Computed values

Q: What does r2SCAN+rVV10 give for WBa2S4Cl2 (C2, no. 5)?
A: The magnetic moment is 0.0 Bohr magnetons per atom.

Task: estimate the DFT (r2SCAN) result for AlZnLiF6 (P312, no. 149).
Answer: magnetic moment 0.0 Bohr magnetons per atom

Q: What does DFT (r2SCAN) give for Sn2Cu2ScK (R-3m, no. 166)?
A: The magnetic moment is 0.0 Bohr magnetons per atom.

Task: estimate the r2SCAN+rVV10 result for BaPbOI2 (C2/m).
Answer: magnetic moment 0.0 Bohr magnetons per atom

Task: estimate the r2SCAN+rVV10 result for Hg3Rh4Hf4 (I4mm, no. 107).
Answer: magnetic moment 0.0 Bohr magnetons per atom

Q: What does DFT (r2SCAN) give for Tl2ZnF4 (C2/m)?
A: The magnetic moment is 0.0 Bohr magnetons per atom.

Task: estimate the DFT (r2SCAN) result for NiBN (P-3m1, no. 164) (remark: the magnetic order is undecided).
Answer: magnetic moment 0.2 Bohr magnetons per atom

Task: estimate the r2SCAN+rVV10 result for Ta3Li11O12F2 (P1, no. 1).
Answer: magnetic moment 0.0 Bohr magnetons per atom

Q: What does DFT (r2SCAN) give for Y4Sn2C (I4/mmm)?
A: The magnetic moment is 0.0 Bohr magnetons per atom.

Q: What does r2SCAN+rVV10 give for Th2Y6N7 (Fm-3m, no. 225)?
A: The magnetic moment is 0.0 Bohr magnetons per atom.

Task: estimate the r2SCAN+rVV10 result for tantalum dioxyfluoride (P4/mmm, no. 123).
Answer: magnetic moment 0.0 Bohr magnetons per atom

Q: What does r2SCAN+D4 give for hafnium nitride iodide (P4/nmm, no. 129)?
A: The magnetic moment is 0.0 Bohr magnetons per atom.